First-principles data

Q: What does DFT (r2SCAN) give for Ag impurity at the (11-21) symmetric tilt boundary with [1-100] tilt axis in hexagonal close-packed Ru (most stable site, one solute atom per 0.84 nm²)?
A: The nearest Ru neighbor distance of the Ag solute is 2.60 Å, the Bader charge of the Ag solute is -0.12 e and the volume of the Voronoi polyhedron around the Ag solute is 14.5 Å³.

Q: What does transition-state theory on r2SCAN+rVV10 (no better than guessing on published processes) give for the initial uptake of Hf(NO3)4 after the inhibitor aniline (100 Pa; a layer with a one-molecule gap in each cell wherever it stays) on bare W(110) surface relative to amorphous SiO2 with 4.1 OH nm⁻² (precursor at 10 Pa) (remark: this method missed its lab check on sticking probabilities; first steps on ideal surfaces, not a film's selectivity; one patch of a glass that a learned potential made; the limits are for a further step that takes 1 s or no time; the slab has a lower form; this approach missed its lab check on selectivity; uptake on W(110) may be too high)?
A: The lower estimate of log10 of the relative uptake rate, W(110) vs. SiO2, at T = 150 °C is 0.0 and the upper limit of log10 of the uptake rate on W(110) over that on SiO2 at 150 °C is 1.8.